First-principles data

## (101) surface of α-cristobalite SiO2 with 4.9 Q³ silanols/nm², band of the skeletal bend at CH bonded to two C and Hf (mixed with the bend of CH bonded to two C and Hf; skeletal bend at Hf bonded to five C, N and two O; the higher in wavenumber of 2 such; 2 modes per cell) at the reacting site before the step O-Hf(C5H5)(NMe2)(OH)* + H2O → O-Hf(C5H5)(OH)2* + HNMe2 (earlier: HfCp(NMe2)3 binds at O-H and loses NMe2 as HNMe2, then H2O replaces the grafted group's NMe2 with OH, releasing HNMe2), simulation cell of 1.6 nm²
PBEsol results
remark: such values missed their lab check in r2SCAN+rVV10
harmonic wavenumber (intensity-weighted mean): 830 cm-1